* InGaZnO4 (amorphous), O atom (bonded to 1 In, 1 Ga and 2 Zn; 3.44 Å from the defect) at an O vacancy (charge 0; the missing O was bonded to 3 In and 1 Ga; nearest metals In at 1.8 Å, In at 2.0 Å, In at 2.2 Å, Ga at 2.4 Å and Ga at 3.3 Å): DFT-r2SCAN (remark: such values missed their lab check; a learned potential made the glass) C_Q(¹⁷O) -0.21 MHz, EFG asymmetry parameter η 0.82